Task: estimate the HSE06 on r²SCAN geometries result for SnO2:W (P42/mnm, 4.17% of the Sn sublattice, [W] = 1.1×10²¹ cm⁻³) (periodically repeated neutral dopants, lattice constants fixed at the undoped r2SCAN values, no SOC) (remark: not checked against measurements; dopant states pin the Fermi level, so the carrier count is an estimate).
Answer: mean energy of the lowest majority-spin W d level in the conduction band (above the valence band edge) 3.94 eV, bottom of the lowest majority-spin W d level in the conduction band (above the valence band edge) 3.90 eV, top of the lowest majority-spin W d level in the conduction band (above the valence band edge) 3.95 eV, fractional occupation of the lowest-energy majority-spin W d level in the CB 62 % and share on W of the lowest majority-spin W d level in the conduction band 68 %

Task: estimate the r²SCAN result for R3m InGaZnO4 with 25% of the Ga atoms replaced by W (3.1×10²¹ cm⁻³) (periodically doped crystal, Ga and Zn segregated by layer, neutral dopants in a Cs configuration, cell held at the pristine r2SCAN size and shape, no spin-orbit interaction) (remark: not checked against measurements; another form is close in energy, and other methods may prefer it; its carriers are neither clearly free nor bound).
Answer: mean energy of the lowest majority-spin W d level in the conduction band (above the valence band edge) 2.37 eV, bottom of the lowest majority-spin W d level in the conduction band (above the valence band edge) 1.94 eV, top of the lowest majority-spin W d level in the conduction band (above the valence band edge) 2.51 eV, fractional occupation of the lowest-energy majority-spin W d level in the CB 100 % and share on W of the lowest majority-spin W d level in the conduction band 68 %

Q: What does r²SCAN give for W-doped In2O3 (Ia-3, 6.25% of In sites substituted, 1.9×10²¹ cm⁻³) (ordered array of neutral impurities, 6 nearest-neighbor O, pure host's r2SCAN lattice, local symmetry 2, spin-orbit coupling neglected) (remark: not checked against measurements; another form is close in energy, and other methods may prefer it)?
A: The mean energy of the lowest majority-spin W d level in the conduction band (above the valence band edge) is 2.86 eV, the bottom of the lowest majority-spin W d level in the conduction band (above the valence band edge) is 2.73 eV, the top of the lowest majority-spin W d level in the conduction band (above the valence band edge) is 3.10 eV, the fractional occupation of the lowest-energy majority-spin W d level in the CB is 100 % and the share on W of the lowest majority-spin W d level in the conduction band is 66 %.